DFT results

- B1 aluminum nitride, (001) slab, 18.2 Å thick layer: DFT (PBEsol) calculated bandgap 3.43 eV; vs measured: bulk AlN (adamantine, P63mc): band gap = 6.2 eV (300 K)
- monoclinic As2SSe2 (Cm): HSE06@PBE calculated minimum vertical band gap 1.363 eV
- rhombohedral BaSrPI (R3m), neutral Sr-on-Ba antisite, 28-atom host supercell, chemical potentials taken from the elemental phases: SevenNet-l3i5+D3(BJ) (machine-learned potential) E_f 0.09 eV
- monoclinic silver(II) fluoride (P21/c), ultrathin sheet, 2-layer stack: PBE+D3(BJ) DOS near E_F (about ±0.2 eV) 0.631 states/eV per atom
- In5AlGa2P3Sb5 (Pm): r2SCAN+D4 (remark: doubtful: it includes the strain energy of another functional's geometry) In5Ga3P3Sb5–In5Al3P3Sb5 mixing energy (Pm endmembers as reference) -1.900 meV atom⁻¹
- stage-1 LiC6, (10-10) slab, 11.2 Å thick layer: DFT (PBE) (remark: doubtful: it includes the strain energy of another functional's geometry) surface formation energy 3.82 J/m²
- Ba2ZrSnO6 (P4/mmm), neutral Sn vacancy, 40-atom cell: DFT (PBE) average outward displacement of the defect's nearest neighbors 0.120 angstrom, largest host-atom relaxation distance 0.170 angstrom
- rhombohedral ScFeCl6 (R3), ultrathin sheet, 1 ML: DFT (PBEsol) EA 6.62 eV
- monoclinic Mo3S5Se (Cm), ultrathin sheet, 1 ML: HSE06@PBE (remark: doubtful) E_vac − E_VBM 6.09 eV
- monoclinic Ge3Si3N8 (C2), Ga atom occupying a Si lattice site (site 2 of 2), 1-in-6 replacement: DFT-LDA a-axis length 9.356 angstrom, lattice constant b 6.694 angstrom, c lattice constant 6.556 angstrom, doped-site bond distance d_avg, averaged over the 4 nearest neighbours 1.905 angstrom, ΔV/V (per-atom volumes) 1.982 %
- MgZn2O3 (Cm), Y substituting for Mg (site 1 of 2), 1 in 6: DFT (r2SCAN) (remark: doubtful: it includes the strain energy of another functional's geometry) energy of substitution -0.49 eV
- Sr2HfZrO6 (P21/c): MACE-MPA-0 (machine-learned potential) Voigt–Reuss–Hill shear modulus 86.17 GPa, polycrystalline Young's modulus (Hill) 217.5 GPa, Poisson's ratio (Voigt–Reuss–Hill average) 0.262, longitudinal sound velocity v_l (polycrystalline) 6.482 km/s, transverse elastic wave velocity in the polycrystal 3.681 km/s, Debye temperature derived from elastic moduli 504.1 K
- orthorhombic Hf3NbO8 (Pmm2): DFT (PBE) (remark: doubtful) DOS near E_F (about ±0.4 eV) 0.309 states/eV per atom
- orthorhombic Ni2GeSi (Pmc21): DFT (PBE) DOS near E_F (about ±0.2 eV) 0.306 states/eV per atom
- monoclinic TiWAl6 (C2/m), Ge atom occupying an Al lattice site (next to 8 Al, 1 Ti and 3 W), 1-in-18 replacement: PET-OMat-S (machine-learned potential) energy of substitution 0.75 eV
- Sn6SiGeO16 (Immm): DFT-LDA calculated bandgap 1.28 eV